DFT results

CdSiSb2 [I-42d, no. 122] | r²SCAN | mass per unit volume 5.26 g/cm^3 | signed distance to the hull of all other phases (positive above) 61 meV/atom | E_coh 2.70 eV/atom
Ni4MnGd [F-43m, no. 216] | r²SCAN | mass per unit volume 9.02 g/cm^3 | signed distance to the hull of all other phases (positive above) 24 meV/atom | E_coh 4.60 eV/atom | electronic DOS g(E_F) 0.78 per eV per atom
H-LaBO3 [P21/m, no. 11] | r²SCAN | mass per unit volume 5.11 g/cm^3 | signed distance to the hull of all other phases (positive above) 16 meV/atom | E_coh 7.06 eV/atom; vs experimental value: density = 5.12 g/cm³ (high-temperature monoclinic, X-ray density)
GeTe [P63mc, no. 186] | r2SCAN+rVV10 | mass per unit volume 5.86 g/cm^3 | signed distance to the hull of all other phases (positive above) -39 meV/atom | E_coh 3.35 eV/atom | electronic DOS g(E_F) 0.04 per eV per atom; vs experimental value: GeTe (R3m): density = 6.2 g/cm³ (approximate), cohesive energy = 589 kJ/mol (heats of formation)
RhNdSe [P63/mmc, no. 194] | r²SCAN | mass per unit volume 8.66 g/cm^3 | signed distance to the hull of all other phases (positive above) 163 meV/atom | electronic DOS g(E_F) 0.30 per eV per atom
InPS4 [I-4, no. 82] | LDA | mass per unit volume 3.36 g/cm^3 | signed distance to the hull of all other phases (positive above) 4 meV/atom; vs experimental value: density = 3.177 g/cm³ (tetragonal, calculated from X-ray cell)
InCdPSe [R3m, no. 160] | r²SCAN | mass per unit volume 5.15 g/cm^3 | signed distance to the hull of all other phases (positive above) 19 meV/atom | E_coh 2.90 eV/atom
Sb2Se3 [P-3m1] | r2SCAN+rVV10 | mass per unit volume 5.75 g/cm^3 | signed distance to the hull of all other phases (positive above) 21 meV/atom | E_coh 2.99 eV/atom; vs experimental value: Sb2Se3 (Pnma): cohesive energy = 2.82 eV per atom (heats of formation); Sb2Se3 (orthorhombic, Pnma): density = 5.81 g/cm³